Calculated properties

With HSE06-D3(BJ)//r2SCAN+rVV10 with a CCSD(T) cluster correction, we obtain for the etch step (*O)2SiF(OH) + HF(g) + NH3(g) → (*O)2SiF2 + H2O(g) + NH3(g) (HF replacing OH, with NH3 as the proton's relay) on SiO2(0001) (α-quartz, 9.7 geminal SiOH/nm²) (1.44 nm² surface cell) (remark: r2SCAN+rVV10 missed its lab check on barriers; a higher saddle may lie on the way; a proton is already shared or passed in the adsorbed state; the saddle covers only a later part of the step; the saddle may be that of another motion) an activation energy from the adsorbed state of 0.68 eV and an overall energy barrier (largest increase from any state to a subsequent one, including desorption) of 1.23 eV.

Calculations on the reaction In-O + NH3 → In-NH2 + H-O of one molecule with one In-O bond in a-InGaZnO4 (one In–O bond (2.09 Å, chosen for a low saddle-point energy), In under attack 5-fold coordinated by O, leaving O shared by 1 Zn and 2 In at 93° and 132° to the bond) with r2SCAN on r2SCAN+rVV10 geometries (remark: barely checked against measurements; a learned potential made the glass; other bonds change too; probably about 0.2 eV too low, to judge by coupled cluster on molecules; the search is unsure in glasses with a metal; a higher saddle may lie on the way) yield a reaction barrier measured from the molecule's most stable state beside the bond of 0.75 eV.

Calculations on the etch step (*Ge)SiI3 + HCl(g) → *GeH + SiI3Cl(g) (HCl breaking the last Si-Ge back bond) on Ge(111), with one H on each top Ge atom (1.25 nm² cell) with RPBE//r2SCAN+rVV10 (remark: r2SCAN+rVV10 missed its lab check on barriers) yield an activation energy from the adsorbed state of 1.97 eV, a TS energy relative to isolated reactants of 2.02 eV, a ΔE‡_rev (adsorbed products → TS) of 2.73 eV and an overall energy barrier (largest increase from any state to a subsequent one, including desorption) of 2.02 eV.

Calculations on the reaction Al(CH3)3(g) → Al(CH3)2* + CH3* (dissociative adsorption; Al(CH3)2 goes to the N atom and CH3 to the In atom) at two top atoms that face each other across a trough (bare In and bare N) on clean InN(10-10) surface (1.61 nm² surface cell) with r2SCAN+rVV10 (remark: this method missed its lab check on barriers) yield an activation energy from the adsorbed state of 0.01 eV, an ETS relative to separated reactants of -2.53 eV, an activation energy for the back reaction of 0.01 eV and an energetic span of the reaction path (largest rise from any state to a later one) of 0.01 eV.

With rev-vdW-DF2//r2SCAN+rVV10, we obtain for the reaction O-H* + In(acac)3 → O-In(acac)2* + Hacac (first ligand exchange) on hydroxylated Al2O3(0001) of the α phase, with 15.3 bridging OH groups per nm² (1.37 nm² supercell) (remark: r2SCAN+rVV10 missed its lab check on barriers; a higher saddle may lie on the way; crowded by its periodic images) an activation energy from the adsorbed state of 1.27 eV, a TS energy relative to isolated reactants of -0.45 eV and a ΔE‡_rev (adsorbed products → TS) of 0.31 eV.

Calculations on the etch step (*Si)(*SiH)2Si(OCH3) + H2O(g) → (*Si)(*SiH)Si(OCH3)(OH) + *SiH2 (H2O breaking the Si-Si chain bond) on hydrogen-terminated silicon (110) with one Si-H bond per top-layer atom (1.25 nm² surface cell) with HSE06-D3(BJ)//r2SCAN+rVV10 (remark: r2SCAN+rVV10 missed its lab check on barriers) yield an activation energy from the adsorbed state of 2.25 eV, a TS energy relative to isolated reactants of 2.05 eV, an energy barrier for the reverse reaction of 1.65 eV and an overall Ea (max. rise from any state to a later state) of 2.25 eV.

Calculations on the reaction As-Se + HCl → As-Cl + H-Se of one molecule with one As-Se bond in a-As2Se3 (site selected as typical, As–Se distance 2.41 Å, first shell of 3 Se for the attacked As and 2 As for the leaving Se, As–Se–As = 93°) with r2SCAN+rVV10 (remark: barely checked against measurements; a learned potential made the glass; probably about 0.2 eV too low, to judge by coupled cluster on molecules; the highest of 2 saddles; next to no barrier is left with zero-point energy) yield a reaction barrier measured from the molecule's most stable state beside the bond of 0.02 eV.

With ωB97M-V//r2SCAN+rVV10, we obtain for the etch step (*N)2(*NH)Si(NH2) + HF(g) + HF(g) → (*N)2(*NH)SiF + HF(g) + NH3(g) (HF replacing NH2, with a second HF as the proton's relay) on NH2/NH-terminated β-Si3N4(0001) (6.0 and 6.0 nm⁻², respectively) (1.50 nm² surface cell) (remark: r2SCAN+rVV10 missed its lab check on barriers; a higher saddle may lie on the way; the saddle covers only a later part of the step) an activation energy from the adsorbed state of 1.12 eV.

With r2SCAN+rVV10, we obtain for the reaction NH* → N* + H* (decomposition of an adsorbed fragment; the group's H moves to a surface Ge atom that is two bonds from its site) bridging the two atoms of one dimer (Si and Si) on otherwise clean Si0.5Ge0.5(001)(2×1) of an unrelaxed epilayer lattice-locked to silicon, −2.0% biaxial strain (2.36 nm² surface cell) (remark: this method missed its lab check on barriers; one random arrangement of the alloy) an Ea of 1.99 eV and an activation energy for the back reaction of 1.80 eV.

Calculations on the etch step HCl(g) → Cl (on 1 Ga) + H (on 1 P) (HCl splitting its H-Cl bond, starting over Ga and P) on pristine GaP(110) surface (1.25 nm² surface cell) with r2SCAN+rVV10 (remark: not checked against measurements; no saddle was found; the barrier from the intact adsorbed state is unknown) yield an activation energy from the initial state of 0.00 eV.

Calculations on the etch step CH3F(g) → CH3 (on 1 As) + F (on 1 Ga) (CH3F breaking its C-F bond) on clean In0.5Ga0.5As(110) (1.46 nm² surface cell) with rev-vdW-DF2//r2SCAN+rVV10 (remark: not checked against measurements; the alloy is an ordered stand-in) yield an activation energy from the adsorbed state of 0.64 eV, a TS energy relative to isolated reactants of 0.28 eV and an energy barrier for the reverse reaction of 1.64 eV.

Calculations on the reaction W(CO)6 → W(CO)5* + CO* (dissociative adsorption) on bare Ir(111) (1.02 nm² cell) with r2SCAN+rVV10 (remark: this method missed its lab check on barriers; a barrierless path may exist; a higher saddle may lie on the way; other bonds change too) yield an activation energy from the start of the reaction path of 0.13 eV, an ETS relative to separated reactants of -3.24 eV and an activation energy for the back reaction of 0.14 eV.